Task: estimate the HSE06 result for monoclinic VCo (P2/m).
Answer: formation energy 0.1 eV per atom

Q: What does MACE-MPA-0 (machine-learned potential) give for orthorhombic Mo2Cu3Ag3 (Amm2)?
A: The formation energy is 0.6 eV per atom.

Task: estimate the r2SCAN+D4 result for tetragonal Li2InAlSe4 (I-4).
Answer: formation energy -1.2 eV per atom

Q: What does MS-B86bl give for tetragonal Sn8GeSi (I-4) (remark: doubtful: it includes the strain energy of another functional's geometry)?
A: The formation energy is 0.1 eV per atom.

Q: What does PBEsol give for BeCd2ZnSe4 (R3m)?
A: The formation energy is -0.6 eV per atom.

Q: What does SOGGA give for tetragonal Sc3MoRu4 (P4/mmm)?
A: The formation energy is -0.4 eV per atom.

Task: estimate the LDA result for η-Ti3N2 (R-3m).
Answer: formation energy -1.9 eV per atom

Task: estimate the rVV10 result for monoclinic W4TeSe7 (Cm).
Answer: formation energy -0.4 eV per atom

Q: What does PBEsol give for Zr3Pt2 (P-3m1)?
A: The formation energy is -0.7 eV per atom.

Task: estimate the HSE06 result for tetragonal Ag3H2F (I4/mmm).
Answer: formation energy -0.2 eV per atom

Task: estimate the WC result for tetragonal Ba2InO3Cl (P4/nmm) (remark: doubtful: it includes the strain energy of another functional's geometry).
Answer: formation energy -2.4 eV per atom

Task: estimate the SevenNet-l3i5 (machine-learned potential) result for La2Co4Si3Ge (Amm2).
Answer: formation energy -0.7 eV per atom

Task: estimate the MACE-MPA-0 (machine-learned potential) result for Li2TaNbSe6 (R3).
Answer: formation energy -0.7 eV per atom

Q: What does HSE06 give for LaYNi8Ge2 (Immm)?
A: The formation energy is -0.5 eV per atom.

Q: What does LDA give for Au5Sn (C2) (remark: doubtful: it includes the strain energy of another functional's geometry)?
A: The formation energy is 0.0 eV per atom.
In experiments on Au5Sn (ζ′, hcp, R32), the formation enthalpy is -34.8 kJ/mol.

Q: What does HSE06 give for tetragonal NbVPd2 (P4/mmm)?
A: The formation energy is -0.3 eV per atom.

Task: estimate the HSE06 result for Lu2Cl3I3 (P-6) (remark: doubtful: it includes the strain energy of another functional's geometry).
Answer: formation energy -1.9 eV per atom

Task: estimate the MACE-MPA-0 (machine-learned potential) result for monoclinic InGaY4N6 (Cm).
Answer: formation energy -1.1 eV per atom

Task: estimate the LDA result for tetragonal Ta6WPt (I4/mmm) (remark: doubtful: it includes the strain energy of another functional's geometry).
Answer: formation energy -0.2 eV per atom

Task: estimate the LDA result for Ag3InAl2Se6 (I-4) (remark: doubtful: it includes the strain energy of another functional's geometry).
Answer: formation energy -0.5 eV per atom

Task: estimate the MACE-MPA-0 (machine-learned potential) result for monoclinic Ti2Si2O7 (C2/m).
Answer: formation energy -2.9 eV per atom

Task: estimate the optB88-vdW result for hexagonal Ag5In (P-62m) (remark: doubtful: it includes the strain energy of another functional's geometry).
Answer: formation energy 0.0 eV per atom

Q: What does r2SCAN give for tetragonal Ga2S2Te (I4_1md)?
A: The formation energy is -0.7 eV per atom.

Q: What does PBEsol give for hexagonal CrAl2 (P6/mmm)?
A: The formation energy is 0.1 eV per atom.

Task: estimate the r2SCAN result for orthorhombic Si5C3Ge2 (Imm2) (remark: doubtful: it relaxed to a cell whose proportions differ from the given one's by over 8%).
Answer: formation energy 0.1 eV per atom

Q: What does r2SCAN+SOC give for hexagonal CaPt3B (P-6m2)?
A: The formation energy is -0.8 eV per atom.

Task: estimate the MACE-MPA-0 (machine-learned potential) result for RuRh4Al5 (P4/m).
Answer: formation energy -1.0 eV per atom

Q: What does PET-MAD-S 1.6 (machine-learned potential) give for LiHBrI (Pm)?
A: The formation energy is -0.9 eV per atom.

Task: estimate the SCAN result for ScTaMo4 (F-43m).
Answer: formation energy 0.0 eV per atom

Task: estimate the rVV10 result for monoclinic ZnPSeS2 (C2/m).
Answer: formation energy -0.4 eV per atom

Task: estimate the HSE06 result for rhombohedral CaMgTe2 (R-3m).
Answer: formation energy -1.4 eV per atom

Task: estimate the mBEEF result for SnMoS3Te (P3m1) (remark: doubtful: it includes the strain energy of another functional's geometry).
Answer: formation energy -0.3 eV per atom